Simulation summary

Task: estimate the r2SCAN+rVV10 result for H2O adsorbed on a full inhibitor layer of trimethoxy(propyl)silane (bound by Si(nPr)(OMe)3 → SiC5H13O2* + CH2O* + ½ H2; 2.0 per nm²) on W (110), bare (slab cell with a surface area of 1.48 nm²) (remark: the reference surface relaxed to a lower form).
Answer: shortest distance from the molecule's O to the surface's W 2.24 Å, shortest distance from the molecule's H to the surface's O 1.74 Å and net Bader charge of the adsorbed molecule -0.01 e